r2SCAN+D3(BJ)-ATM predicts that gallium substituting for zinc (site 2 of 2) in wurtzite-derived Zn3MoN4 (1-in-12 replacement) has a cell spin magnetic moment of 1 Bohr magnetons and a largest atomic spin magnetic moment of 0.164 Bohr magnetons.
DFT (PBEsol) predicts that LiScF4(001) surface in I41/a, #88 (12.5 Å thin film) has a γ_surf of 0.41 J m-2.
MS1 predicts that Ta2Mo2Si2BC5 in P3m1, #156 (dopants on mutually distant sites) has a density of states within about 0.4 eV of the Fermi energy of 0.451 states/eV per atom.
r2SCAN meta-GGA gives a neutral oxygen vacancy in Ti3ZnO in Cmcm, #63 (30-atom simulation cell) a density of states within about 0.4 eV of the Fermi energy of 0.755 states/eV per atom.
rSCAN gives a neutral Ca vacancy (site 2 of 2) in Ca4Mg3H14 in P31m (63-atom cell, from the pure elements) (remark: doubtful: it includes the strain energy of another functional's geometry) an E_f of 7.26 eV.
HSE06 hybrid DFT gives Co5Ni2Al5 in C2 (remark: doubtful: the cells may be in different spin or electronic states, so their differences needn't come from the stated change) a density of states within about 0.4 eV of the Fermi energy of 0.271 states/eV per atom, a spin polarization P close to the Fermi level of -36.02 % and a largest atomic spin magnetic moment of 1.971 Bohr magnetons.
vdW-DF3-opt1 gives the (11-20) surface of ZnHfN2 in R-3m (8.3 Å film) an ionization potential (IP) of 4.43 eV.
DFT-LDA gives a neutral I-on-Cl antisite in KICl2 in R-3m (28-atom cell, from the pure elements) (remark: doubtful: it includes the strain energy of another functional's geometry) an E_f of 0.32 eV.
PBE0 gives carbon substituting for nitrogen (site 6 of 6) in Sc3GaAl2N6 in P3m1, #156 (1-in-18 replacement) (remark: doubtful) a theoretical maximum bandgap in the neighbourhood of the Fermi energy of 2.890 eV.
DFT (PBEsol) gives VAl12(001) surface in Im-3, #204 (3.8 Å thin film) (remark: doubtful) a spin polarization P close to the Fermi level of 4.19 %.
DFT (PBEsol) predicts that Ba2NiGe in R3m, #160 has a ΔHf of -0.40 eV atom⁻¹.
DFT (PBEsol) gives Cd4HgSSe4(100) surface in Imm2, #44 (8.6 Å thin film) an ionization potential (IP) of 5.67 eV.